DFT results

An N atom (bonded to H, C and N; donating an H bond to O) of intact adsorbed 1,2,4-triazole on (2×2)-O_hcp/Ru(0001) at θ_O = 0.25 (adsorbed at an areal density of 0.99/nm²) was studied in RPBE ΔSCF on r²SCAN+rVV10 geometries (remark: not checked against measurements), where its core-level N 1s binding-energy shift (relative to N bonded to H, C and N in gaseous triazole, after adding the adsorbate-free surface's work function) equals -1.74 eV.
Within r²SCAN ΔSCF, a fluorine–nitrogen defect pair (F_i–N_O) in quartz (SiO2) in No. 154 (charge 0, atom: N with 1 F at 1.45 Å and 2 Si at 1.71 Å, part of the defect) (remark: such values missed their lab check) is found to have a N 1s XPS chemical shift vs. N on the O site (q = -1) of 5.63 eV, an initial-state N 1s binding-energy shift with respect to the N_O defect with charge -1 of 5.24 eV and a N 1s XPS shift due to final-state effects (referenced to nitrogen substituting for oxygen in the -1 charge state) of 0.39 eV.
Within PBEsol ΔSCF on r²SCAN geometries, a vacancy–phosphorus defect pair (V_Si–P_Si) in beta-Si3N4 (charge -3, atom: N with 2 Si at 1.61 to 1.62 Å, 1.9 Å from the defect) (remark: such values missed their lab check) is found to have a N 1s core-level shift relative to the same site in the perfect crystal of -3.86 eV and a N 1s XPS chemical shift vs. the mean of all nitrogen sites in the defect-free crystal of -3.76 eV.
An N atom (in C3H3N2; bonded to H and 2 C) of reacted imidazole (split into C3H3N2 (on Mo) and H (on Mo)) on Mo(110), with half a layer of O in threefold hollows (2×1) (coverage 0.89 per nm²) was studied in RPBE ΔSCF on r²SCAN+rVV10 geometries (remark: not checked against measurements; other products may be lower), where its core-level N 1s binding-energy shift (relative to N bonded to H and 2 C in gaseous imidazole, after adding the adsorbate-free surface's work function) equals -1.59 eV.
Within r²SCAN ΔSCF on r²SCAN+rVV10 geometries, an N atom (in C4H10N; bonded to H and C, and to Hf of the surface) of reacted SiH2(NHtBu)2 (split into C4H12NSi (on Hf and O) and C4H10N (on Hf)) on clean m-HfO2(-111) (adsorbed at an areal density of 0.76/nm²) (remark: not checked against measurements; other products may be lower) is found to have a core-level N 1s binding-energy shift (relative to N bonded to H, C and Si in gaseous SiH2(NHtBu)2) of -1.41 eV, an initial-state part of the N 1s shift (relative to N bonded to H, C and Si in gaseous SiH2(NHtBu)2) of 0.30 eV and a final-state (screening) part of the N 1s shift (relative to N bonded to H, C and Si in gaseous SiH2(NHtBu)2) of -1.71 eV.
Within PBEsol ΔSCF on r²SCAN geometries, interstitial Li in wurtzite GaN in P63mc (charge +1, atom: N with 1 Li at 1.95 Å and 4 Ga at 1.97 to 2.01 Å, 1.9 Å from the defect) (remark: such values missed their lab check) is found to have a ΔEB(N 1s) relative to the perfect crystal of 0.55 eV.
An N atom (in C6H18HfN3; bonded to 2 C and Hf; one of 3 alike) of the adsorbed product of the step N-H* + Hf(NMe2)4 → N-Hf(NMe2)3* + HNMe2 on (10-10)-oriented AlN whose outermost Al atoms each carry one NH2 and whose outermost N atoms each carry one H (adsorbed at an areal density of 1.08/nm²) was studied in r²SCAN ΔSCF on r²SCAN+rVV10 geometries (remark: not checked against measurements; the product may have lower forms), where its N 1s ΔBE (ref.: N bound to 2 C and 1 Hf in gaseous Hf[N(CH3)2]4) equals -1.56 eV, its initial-state component of the N 1s XPS chemical shift with respect to N bonded to 2 C and Hf in gaseous tetrakis(dimethylamido)hafnium equals -0.63 eV and its N 1s binding-energy shift due to final-state effects, relative to nitrogen bonded to 2 C and Hf in gaseous tetrakis(dimethylamido)hafnium equals -0.93 eV.
Within r²SCAN ΔSCF on r²SCAN+rVV10 geometries, an N atom (bonded to H, N and C) of intact adsorbed benzotriazole on bare Si(100) slab with p(2×2) dimer buckling (adsorbed at an areal density of 0.85/nm²) (remark: not checked against measurements; less sure, as electrons probably drifted into a level that the hole pulls down) is found to have a core-level N 1s binding-energy shift (relative to N bonded to H, C and N in gaseous benzotriazole) of -0.01 eV and a final-state (screening) part of the N 1s shift (relative to N bonded to H, C and N in gaseous benzotriazole) of -2.23 eV.
An N atom (bonded to 3 Si at 1.69 to 1.97 Å; 2.0 Å from the defect's centre; 0.6 Å into the amorphous Si3N4 from the interface) at a Si dangling bond (backed by three N) (charge -1; 2.5 Å into the amorphous Si3N4 from the interface) in a stack of SiO2 on Si3N4 (model 2) was studied in HSE06 ΔSCF (remark: atoms' shifts narrowly missed their lab check; one small model of the interface), where its N 1s core-level shift with respect to the mean binding energy in the interior of a-Si3N4 without the defect equals -1.21 eV.